Calculated properties

Task: estimate the CHGNet 0.3.0 (machine-learned potential) result for Ti6C5S [C2/m] (at 9 GPa).
Answer: V/N 10.6 Å^3/atom

Q: What does SevenNet-0 (machine-learned potential) give for orthorhombic Ir3 Ni4 [Imm2]?
A: The V/N is 12.6 Å^3/atom.

Q: What does HSE06 give for MgPb4S5 [R-3m] (-0.5% uniaxial strain along [11-20])?
A: The V/N is 24.6 Å^3/atom.

Q: What does HSE06 give for Ti3Cr2N4 [C2/m] (at 4 GPa)?
A: The V/N is 9.4 Å^3/atom.

Q: What does r2SCAN give for Pd3Cu7 [C2/m] (-1.2% uniaxial strain along [001])?
A: The V/N is 12.5 Å^3/atom.

Task: estimate the PBEsol result for Ca4PbSeI2 [P2/m].
Answer: V/N 31.8 Å^3/atom

Task: estimate the r²SCAN-L result for tetragonal Al2 Cu2 Pd2 Ti1 Zr1 [P-4m2] (+2.25% [001] uniaxial strain).
Answer: V/N 15.2 Å^3/atom

Task: estimate the optPBE-vdW result for monoclinic Bi1 Br1 Se1 [P2₁/m].
Answer: V/N 33.6 Å^3/atom

Q: What does LDA give for Zr3AlN [Cmcm] (+2% uniaxial strain along [010])?
A: The V/N is 16.8 Å^3/atom.

Task: estimate the r2SCAN result for Hf3Sc3Rh4In6 [Amm2].
Answer: V/N 19.6 Å^3/atom

Task: estimate the PBEsol result for monoclinic Ag3 Pd4 Ta2 [C2/m].
Answer: V/N 15.5 Å^3/atom

Q: What does r²SCAN+rVV10 give for Y3Ni4Si4 [Immm]?
A: The V/N is 15.8 Å^3/atom.

Q: What does HISS give for cubic Cu5 Ti1 [F-43m]?
A: The V/N is 12.8 Å^3/atom.

Q: What does r²SCAN+D3(BJ) give for trigonal Al2 Ca2 Te5 [P-3m1] (+0.8% isotropic strain within the (0001) plane)?
A: The V/N is 33.0 Å^3/atom.

Task: estimate the SCAN+rVV10 result for CaTiIrAl [P4/nmm] (-1% biaxial strain in the (110) plane).
Answer: V/N 16.7 Å^3/atom

Task: estimate the SevenNet-l3i5 (machine-learned potential) result for monoclinic Ga1 Mg1 N3 Si1 [Cc].
Answer: V/N 11.1 Å^3/atom